DFT results

elementary step Zn(C<sub>2</sub>H<sub>5</sub>)<sub>2</sub>* + * → Zn(C<sub>2</sub>H<sub>5</sub>)* + C<sub>2</sub>H<sub>5</sub>* on Mo(110) by r2SCAN+rVV10//rev-vdW-DF2 (remark: this method puts whole depositions too far uphill) → reaction energy (each species adsorbed separately) -0.85 eV
the reaction C2* → 2 C* on Ru(10-15) by optB88-vdW//rev-vdW-DF2 (remark: not checked against measurements) → reaction energy (each species adsorbed separately) 0.25 eV